According to LDA, PuRu2Si2 [I4/mmm] has a DOS within ~0.2 eV of EF of 2.283 states/eV per atom, a spin polarization near EF of 76.74 % and a maximum site-projected spin moment of 4.797 μ_B.
At the LDA level, La2Ir2Ni(100) surface [Immm, No. 71] (8.5 Å film) shows a DOS within ~0.2 eV of EF of 0.965 states/eV per atom.
At the r²SCAN+SOC level, TaRu2Ge(100) surface [I4/mmm, No. 139] (6.2 Å film) shows a DOS within ~0.2 eV of EF of 0.894 states/eV per atom.
At the optB86b-vdW level, HfMoGe(001) surface [Pnma, No. 62] (8.3 Å film) shows a DOS within ~0.2 eV of EF of 0.612 states/eV per atom.
According to SG4, TaNb2C3(100) surface [P4/nmm, No. 129] (6.3 Å film) has a DOS within ~0.2 eV of EF of 0.438 states/eV per atom.
At the r²SCAN+D3(BJ) level, the (0001) surface of Ca3Mg4 [P63/m] (8.2 Å film) shows a DOS within ~0.2 eV of EF of 0.806 states/eV per atom.
According to r²SCAN, a (110) film of Zr3AlN (about 10 Å thick, with Zn for the outermost Al) has a DOS within ~0.2 eV of EF of 0.812 states/eV per atom.
According to r²SCAN+SOC, Ca2Sc2Sb2P(100) surface [I4/mmm, No. 139] (4.8 Å film) has a DOS within ~0.2 eV of EF of 0.732 states/eV per atom.
At the PBEsol level, HfTa2Nb2(0001) surface [R-3m, No. 166] (9.5 Å film) shows a DOS within ~0.2 eV of EF of 1.429 states/eV per atom.
At the HSE06 level, La2Pd6Al [P-3m1] shows a DOS within ~0.2 eV of EF of 0.232 states/eV per atom.
According to HLE17, ZrTaC2(001) surface [P4/nmm, No. 129] (9.1 Å film) has a DOS within ~0.2 eV of EF of 0.295 states/eV per atom.
According to vdW-DF2, YRu4P2(001) surface [P42/mnm, No. 136] (7.5 Å film) has a DOS within ~0.2 eV of EF of 1.060 states/eV per atom.